Simulation summary

sapphire (Al2O3), Al-site Co, charge +1, spin 1/2, about C3 symmetry, nucleus: O with 1 Co at 1.86 Å and 3 Al at 1.88 to 2.04 Å, 1.86 Å from the atom with the most spin, mean of 3 alike by DD-PBE0 on HSE06 geometries -> isotropic part of the ¹⁷O hyperfine tensor -2.87 MHz, ¹⁷O dipolar hyperfine coupling T (A∥ = a_iso + 2T) -9.24 MHz, ¹⁷O quadrupolar coupling constant CQ -6.26 MHz, net spin within the atom's Voronoi cell -0.019 electrons
Si–N bond-breaking step in the wet etching of SiCN (modeled by the Si(CH2SiH3)(OH)2-NHSiH3 cluster) by aqueous HO2⁻ with retention of the etchant's O–O bond, extra explicit waters: 3, etchant: 1 M, mechanism: associative by ωB97M-V/SMD//B3LYP-D4 (remark: this method missed its lab check) -> ΔG(separated reactants → product complex) at 25 °C -16.8 kJ/mol
reaction Ni(iPr-dad)2* → Ni(CH3CH(CH3)NCHCHNC(CH3)CH3)(iPr-dad)* + H* on Ni/Si-terminated NiSi(111) precovered with 3.9 CH3 per nm², 1.54 nm² cell, iPr-dad: 1,4-diisopropyl-1,4-diazabutadiene by harmonic transition-state theory on rev-vdW-DF2 (remark: this method missed its lab check on clean surfaces' barriers; any barrier to entering the layer is left out; may be too fast, as any rise to the separated fragments isn't counted) -> log10(reaction probability per collision from the gas) at 300 °C, site blocking by the layer ignored -4.7
the reaction Ni(iPr-amd)2* + H* → Ni(iPr-amd)* + HiPr-amd* on Al-terminated NiAl(100), HiPr-amd: N,N'-diisopropylacetamidine, iPr-amd: N,N'-diisopropylacetamidinate by rev-vdW-DF2 (remark: this method puts whole depositions too far uphill; an adsorbed state has a lower form, perhaps behind a barrier) -> ΔE of reaction with adsorbates at infinite separation -5.38 eV